{"compound": "HgTlInPbBr4", "space_group": "Cm", "method": "PBEsol+D3(BJ)", "remark": "doubtful: it relaxed to a cell whose proportions differ from the given one's by over 8%", "energy relative to the composition-weighted average of HgTl2PbBr4 and HgIn2PbBr4 in their C2/m forms [meV per atom]": -0.281}